Calculated properties

pristine tungsten (110) substrate, surface W atom (bonded to 10 W, and to 2 C and Ru of the adsorbate; level with the adsorbate-free surface's top heavy atom) beside intact adsorbed (2,4-dimethylpentadienyl)(ethylcyclopentadienyl)ruthenium, coverage 0.88 × 10¹⁴ cm⁻²
functional: r²SCAN+rVV10
remark: partly dissociated, with a bond stretched by over 18%
shortest bond length W-W: 2.67 Å
longest bond length W-W: 3.20 Å
shortest bond length W-C (to the adsorbate): 2.20 Å
longest bond length W-C (to the adsorbate): 2.56 Å
bond length W-Ru (to the adsorbate): 2.93 Å